According to ωB97M-V//r2SCAN+rVV10, the reaction O-H* + Ru(tmm)(CO)3 → O-Ru(CO)3(tmm·H)* (Ru(tmm)(CO)3 = tricarbonyl(trimethylenemethane)ruthenium) at a full inhibitor layer of HCOOH (bound by HCOOH + OH* → CHO2* + H2O; 4.1 per nm²), less one molecule per cell, on a-SiO₂ slab with 4.1 surface OH per nm² (cell footprint 1.45 nm²) (remark: not checked against measurements; one patch of a glass that a learned potential made; the slab has a lower form) has a transition-state energy (relative to the separated reactants) of 0.68 eV, an activation barrier (from the adsorbed state) of 1.32 eV, a shift of the transition-state energy by the inhibitor (inhibited less uninhibited surface, each at its best site) of 0.55 eV and a reaction energy (from the separated reactants to the adsorbed products) of -0.32 eV. At the rev-vdW-DF2//r2SCAN+rVV10 level, the reaction Ru(dmbd)(CO)2* + H2 → Ru(dmbd)(CO)(H2)* + CO on β-Si3N4(0001) with 6.0 OH and 6.0 NH per nm², carrying the product of Ru(dmbd)(CO)3 → Ru(dmbd)(CO)2* + CO (1.50 nm² cell) (remark: not checked against measurements; the reference surface relaxed to a lower form; the slab has a lower form) shows a transition-state energy (relative to the separated reactants) of 1.59 eV, a largest barrier from a minimum on the path itself of 1.73 eV, a reaction energy (from the separated reactants to the adsorbed products) of 1.38 eV, a reaction energy (from the separated reactants to the separated products) of 1.40 eV and a desorption energy of the gaseous product of 0.02 eV.